First-principles data

GGA-PBEsol predicts that tetragonal PbCo6Sb (space group P4/mmm) has a DOS near E_F (about ±0.2 eV) of 1.647 states/eV per atom, a spin polarization near E_F of -79.00 % and a maximum local spin moment of 1.087 μB.

PBE+D3(BJ) gives monoclinic TaHfSe4 (space group P2/m) (+1.2% biaxial strain in the (100) plane) a DOS near E_F (about ±0.2 eV) of 0.358 states/eV per atom, a ΔE vs. the undeformed cell of 3.095 meV/atom and a mean in-plane stress (negative in compression) of 1.785 GPa.

GGA-PBE predicts that trigonal AlMo2N3 (space group P-3m1) (at 1.5 GPa) has a DOS near E_F (about ±0.2 eV) of 0.391 states/eV per atom.

LDA predicts that monoclinic PtTaS4 (space group P2/m) (at 2 GPa) has a DOS near E_F (about ±0.2 eV) of 0.568 states/eV per atom.

LDA predicts that trigonal TaSnTiS6 (space group P3m1) (+2% biaxial strain in the (0001) plane) has a DOS near E_F (about ±0.2 eV) of 0.319 states/eV per atom.

r²SCAN gives tetragonal AlSb (space group I-4m2) a DOS near E_F (about ±0.2 eV) of 0.361 states/eV per atom and an avg. Fermi velocity v_F of 12.23 10⁵ m/s.

MS2 gives RhCo (space group P-6m2) (+3% biaxial strain in the (0001) plane) a DOS near E_F (about ±0.2 eV) of 0.907 states/eV per atom, an avg. Fermi velocity v_F of 3.843 10⁵ m/s, a spin polarization near E_F of -37.40 % and a maximum local spin moment of 2.096 μB.

r²SCAN gives cubic Fe (space group Fm-3m) (+3% biaxial strain in the (110) plane) a DOS near E_F (about ±0.2 eV) of 0.771 states/eV per atom, an avg. Fermi velocity v_F of 4.196 10⁵ m/s, a spin polarization near E_F of -68.06 % and a maximum local spin moment of 2.692 μB. As measured, unstrained Fe (γ (fcc)) has an ordered moment of 0.7 μB (for Fe, precipitates in fcc copper, 1.5-4.6 K, neutron diffraction).

GGA-PBEsol gives hexagonal NbTiN2 (space group P-6m2) (+1% uniaxial strain along [0001]) a DOS near E_F (about ±0.2 eV) of 0.442 states/eV per atom, an avg. Fermi velocity v_F of 3.742 10⁵ m/s, a ΔE vs. the undeformed cell of 1.761 meV/atom and a stress along the uniaxial loading direction (positive for tension) of 5.894 GPa.

GGA-PBEsol gives orthorhombic PtGe (space group Pnma) (on the lattice of NiGe) a DOS near E_F (about ±0.2 eV) of 0.199 states/eV per atom.

LDA gives cubic IrMoSi (space group F-43m) a DOS near E_F (about ±0.2 eV) of 0.721 states/eV per atom.

GGA-PBEsol predicts that monoclinic Ni2PdPtGe4 (space group Pm) (-1.2% uniaxial strain along [010]) has a DOS near E_F (about ±0.2 eV) of 0.321 states/eV per atom and a stress along the uniaxial loading direction (positive for tension) of -1.091 GPa.

GGA-PBE gives rhombohedral ZrCu (space group R-3m) a DOS near E_F (about ±0.2 eV) of 1.044 states/eV per atom and an avg. Fermi velocity v_F of 3.984 10⁵ m/s.

r²SCAN predicts that cubic Pt3Al (space group Pm-3m) (on the lattice of MnPt3) has a DOS near E_F (about ±0.2 eV) of 0.670 states/eV per atom and an avg. Fermi velocity v_F of 3.937 10⁵ m/s.

LDA gives tetragonal Al5Ni2 (space group I4/mmm) (+2.4% uniaxial strain along [110]) a DOS near E_F (about ±0.2 eV) of 0.309 states/eV per atom and a stress along the uniaxial loading direction (positive for tension) of 4.024 GPa.

r2SCAN+D4 gives rhombohedral HAsTe3 (space group R-3) (at 2 GPa) a DOS near E_F (about ±0.2 eV) of 0.424 states/eV per atom.

rSCAN predicts that trigonal Al2Cu2Pd2Au3 (space group P3m1) has a DOS near E_F (about ±0.2 eV) of 0.323 states/eV per atom.

GGA-PBEsol gives hexagonal Ga2Sr (space group P6/mmm) a DOS near E_F (about ±0.2 eV) of 0.441 states/eV per atom, an avg. Fermi velocity v_F of 5.602 10⁵ m/s, an isotropic shear modulus μ (Hill approximation) of 34.27 GPa, a Hill Young's modulus E_H of 82.76 GPa, a C11 of 114.5 GPa and a C12 of 29.71 GPa.

r2SCAN+rVV10 gives tetragonal RuMoN (space group I-4m2) a DOS near E_F (about ±0.2 eV) of 0.785 states/eV per atom.

rev-vdW-DF2 gives rhombohedral Si5C4Ge (space group R3m) a DOS near E_F (about ±0.2 eV) of 0.219 states/eV per atom.

r2SCAN+rVV10 predicts that TiMo3Al2C2 (space group P3m1) (remark: doubtful: the k-mesh, or the interpolation on it, may be too coarse) has a DOS near E_F (about ±0.2 eV) of 0.344 states/eV per atom.

PBE+SOC gives SnGe9 (space group Imm2) (remark: doubtful) a DOS near E_F (about ±0.2 eV) of 0.028 states/eV per atom.

GGA-PBEsol gives cubic ZrLu3Se4 (space group Pm-3m) (remark: doubtful) a DOS near E_F (about ±0.2 eV) of 0.627 states/eV per atom.

LDA predicts that tetragonal Ag3Ca (space group I4/mmm) has a DOS near E_F (about ±0.2 eV) of 0.419 states/eV per atom and an avg. Fermi velocity v_F of 7.766 10⁵ m/s.

LAK gives tetragonal NbZrO4 (space group P-4m2) a DOS near E_F (about ±0.2 eV) of 0.659 states/eV per atom.

r2SCAN+rVV10 gives V3RuCN3 (space group P3m1) a DOS near E_F (about ±0.2 eV) of 0.572 states/eV per atom.

LDA predicts that orthorhombic WNbO4 (space group Cmmm) has a DOS near E_F (about ±0.2 eV) of 0.473 states/eV per atom.

r²SCAN predicts that hexagonal SnGaTa6 (space group P-6m2) has a DOS near E_F (about ±0.2 eV) of 1.061 states/eV per atom.

PW91 predicts that orthorhombic Ge3Si2C3 (space group Amm2) has a DOS near E_F (about ±0.2 eV) of 0.271 states/eV per atom.

r²SCAN predicts that A15 V3Ge (space group Pm-3n) (remark: doubtful: the average over energy may be far from the value at the Fermi level itself, and can even change the other way) has a DOS near E_F (about ±0.2 eV) of 1.407 states/eV per atom.

GGA-PBE gives tetragonal AlNi6Mn (space group P4/mmm) a DOS near E_F (about ±0.2 eV) of 0.887 states/eV per atom, a spin polarization near E_F of -24.52 % and a maximum local spin moment of 3.201 μB.

LDA predicts that D022 NbAl3 (space group I4/mmm) (at 6 GPa) has a DOS near E_F (about ±0.2 eV) of 0.121 states/eV per atom.